Simulation summary

We ran r²SCAN with half a core hole on an O atom (neighbours In at 2.06 Å (which has 5 O), In at 2.09 Å (6 O), In at 2.11 Å (5 O)) in amorphous oxide of In and Ga in the atomic ratio 3:1 (melt-quench model no. 6, without defects, 1 eV smearing, energy calibration from the experimental ZnO peak position) (remark: such values missed their lab check; a learned potential made the glass) and found that its O K-edge absorption onset at a cross section of 0.25 Mb is 531.40 eV, its O K-edge XAS centroid (528–548 eV) is 538.35 eV, its location of the 1st of 3 maxima in the O K-edge absorption cross-section is 533.6 eV, its O K-edge XAS peak position (peak 2 of 3) is 536.7 eV and its O K-edge XAS peak energy E_peak (3rd of 3) is 539.0 eV.
When an O atom (neighbours Ga at 1.84 Å (which has 4 O), Zn at 1.91 Å (4 O), Ga at 1.94 Å (5 O)) in amorphous oxide of Ga and Zn in the atomic ratio 1:2 (melt-quench model no. 4, without defects, 1 eV smearing, energy calibration from the experimental ZnO peak position) is calculated with r²SCAN with a full core hole (remark: such values missed their lab check; a learned potential made the glass), the O K-edge absorption onset at a cross section of 0.25 Mb is 532.60 eV, the O K-edge XAS centroid (528–548 eV) is 538.72 eV and the energy of the sole O K-edge XANES peak is 534.5 eV.
When an O atom (neighbours Ga at 1.84 Å (which has 5 O), Ga at 1.85 Å (4 O), Ga at 1.86 Å (4 O)) in amorphous oxide of Ga and Zn in the atomic ratio 2:1 (melt-quench model no. 3, without defects, 1 eV smearing, energy calibration from the experimental ZnO peak position) is calculated with LAK with a full core hole on r²SCAN geometries (remark: such values missed their lab check; a learned potential made the glass), the O K-edge absorption onset at a cross section of 0.25 Mb is 533.64 eV, the O K-edge XAS centroid (528–548 eV) is 538.83 eV, the location of the 1st of 3 maxima in the O K-edge absorption cross-section is 536.7 eV, the O K-edge XAS peak position (peak 2 of 3) is 539.1 eV and the O K-edge XAS peak energy E_peak (3rd of 3) is 544.8 eV.
We ran r²SCAN with half a core hole on an O atom (neighbours Ga at 1.88 Å (which has 4 O), Zn at 1.93 Å (4 O), Ga at 1.96 Å (5 O)) in amorphous oxide of Ga and Zn in the atomic ratio 1:1 (melt-quench model no. 1, without defects, 1 eV smearing, energy calibration from the experimental ZnO peak position) (remark: such values missed their lab check; a learned potential made the glass) and found that its O K-edge absorption onset at a cross section of 0.25 Mb is 532.41 eV, its O K-edge XAS centroid (528–548 eV) is 539.09 eV, its location of the 1st of 5 maxima in the O K-edge absorption cross-section is 534.3 eV, its O K-edge XAS peak position (peak 2 of 5) is 536.6 eV, its O K-edge XAS peak energy E_peak (3rd of 5) is 540.4 eV and its X-ray absorption peak energy E_p (O K edge, 4th of 5 peaks) is 544.3 eV.